{"compound": "monoclinic Ba2Bi2O2Te3(010)", "space_group": "#12", "system": "8.7 Å thin film", "method": "DFT-r2SCAN", "E_vac − E_CBM [eV]": 3.05}
{"compound": "Ge2Bi2Se5", "system": "sheet", "method": "vdW-DF3-opt2", "E_vac − E_CBM [eV]": 5.07}
{"compound": "monoclinic Si2CGe(100)", "space_group": "#5", "system": "17.2 Å thin film", "method": "DFT-r2SCAN", "E_vac − E_CBM [eV]": 4.67}
{"compound": "Ba4SbBiO", "space_group": "I4mm", "system": "(100) surface, 10.4 Å film", "method": "r²SCAN+D4", "E_vac − E_CBM [eV]": 1.71}
{"compound": "PbSnSSe", "space_group": "Cm", "system": "(010) surface, 8.5 Å film", "method": "DFT (LDA)", "E_vac − E_CBM [eV]": 4.25}
{"compound": "monoclinic PtAgO2(110)", "space_group": "#12", "system": "8.8 Å thin film", "method": "DFT-HSE06", "E_vac − E_CBM [eV]": 5.71}
{"compound": "CaTiF6", "space_group": "Fm-3m", "system": "(001) surface, 16.5 Å film", "method": "DFT (LDA)", "E_vac − E_CBM [eV]": 4.69}
{"compound": "monoclinic Mg2CdTe3(010)", "space_group": "#9", "system": "20.5 Å thin film", "method": "DFT (LDA)", "E_vac − E_CBM [eV]": 4.06}
{"compound": "monoclinic InAl2P2As(010)", "space_group": "#8", "system": "8.0 Å thin film", "method": "DFT-r2SCAN", "E_vac − E_CBM [eV]": 4.02}
{"compound": "CsCl-type cesium hydride(110)", "space_group": "#221", "system": "10.5 Å thin film", "method": "r²SCAN+D3(BJ)", "remark": "doubtful: the cell, or its vacuum, may be too small for this result", "E_vac − E_CBM [eV]": 0.40}
{"compound": "Rb2AgNbS4", "system": "(010)-oriented film, ca. 14 Å thick", "method": "HISS+SOC", "E_vac − E_CBM [eV]": 2.83}
{"compound": "rhombohedral Ba2PdSe(11-20)", "space_group": "#166", "system": "9.1 Å thin film", "method": "DFT-HSE06", "E_vac − E_CBM [eV]": 2.24}
{"compound": "tetragonal ordered GaAs0.4Sb0.6(100)", "space_group": "#119", "system": "4.2 Å thin film", "method": "DFT-HSE06", "E_vac − E_CBM [eV]": 3.77}
{"compound": "orthorhombic ZnAlNO(100)", "space_group": "#29", "system": "5.5 Å thin film", "method": "r²SCAN+D3(BJ)-ATM", "E_vac − E_CBM [eV]": 3.06}
{"compound": "Tl2ZnF4", "space_group": "I4/mmm", "system": "(100) surface, 4.1 Å film", "method": "DFT-HSE06", "E_vac − E_CBM [eV]": 1.87}
{"compound": "melilite-type Be2Y2SiO7(100)", "system": "7.3 Å thin film", "method": "HISS", "E_vac − E_CBM [eV]": 1.18}
{"compound": "monoclinic Sn2Te5(100)", "space_group": "#12", "system": "17.5 Å thin film", "method": "optB86b-vdW", "E_vac − E_CBM [eV]": 4.02}
{"compound": "monoclinic CsCaMnCl6(100)", "space_group": "#5", "system": "6.9 Å thin film", "method": "DFT-r2SCAN", "E_vac − E_CBM [eV]": 6.00}
{"compound": "alpha-copper(I) tetrabromoaluminate(101)", "system": "5.0 Å thin film", "method": "GAM", "E_vac − E_CBM [eV]": 3.09}
{"compound": "hexagonal SrAuP(11-20)", "space_group": "#187", "system": "6.4 Å thin film", "method": "MS1", "E_vac − E_CBM [eV]": 3.52}
{"compound": "monoclinic CsVS2(001)", "space_group": "#15", "system": "10.3 Å thin film", "method": "r²SCAN+SOC", "E_vac − E_CBM [eV]": 3.51}
{"compound": "orthorhombic TlCdSb(010)", "space_group": "#62", "system": "7.4 Å thin film", "method": "r²SCAN+SOC", "E_vac − E_CBM [eV]": 4.07}
{"compound": "monoclinic BaScCuSe3(010)", "space_group": "#11", "system": "4.0 Å thin film", "method": "HSEsol", "E_vac − E_CBM [eV]": 2.73}
{"compound": "chromium(III) oxychloride (CrOCl)", "system": "N_O in a sheet, doped with 25% nitrogen", "method": "DFT-HSE06", "remark": "doubtful", "E_vac − E_CBM [eV]": 6.53}
{"compound": "Rb2PdH4", "space_group": "P42/mnm", "system": "(100) surface, 8.7 Å film", "method": "DFT-r2SCAN", "E_vac − E_CBM [eV]": 1.34}
{"compound": "rhombohedral ordered Mg0.4Zn0.6Se0.8Te0.2(11-20)", "space_group": "#160", "system": "8.2 Å thin film", "method": "WC", "E_vac − E_CBM [eV]": 3.50}
{"compound": "SrLaAgSe3", "space_group": "P21/m", "system": "(001) surface, 9.7 Å film", "method": "DFT-HSE06", "E_vac − E_CBM [eV]": 3.23}
{"compound": "monoclinic IrSiTe(100)", "space_group": "#14", "system": "17.3 Å thin film", "method": "TASK", "E_vac − E_CBM [eV]": 4.31}
{"compound": "HfZrSnS6", "space_group": "R3", "system": "sheet, 2 layers", "method": "r²SCAN+D3(BJ)", "E_vac − E_CBM [eV]": 5.86}
{"compound": "kermesite (antimony oxysulfide)", "system": "ultrathin sheet, number of layers: 2", "method": "vdW-DF3-opt2", "E_vac − E_CBM [eV]": 3.91}
{"compound": "trigonal ScAg2InO4(10-10)", "space_group": "#164", "system": "11.2 Å thin film", "method": "DFT-r2SCAN", "E_vac − E_CBM [eV]": 4.42}
{"compound": "cadmium oxide (CdO)", "system": "(110)-oriented film, roughly 11 Å in thickness, outermost Cd sites occupied by Zn", "method": "DFT-r2SCAN", "E_vac − E_CBM [eV]": 5.13}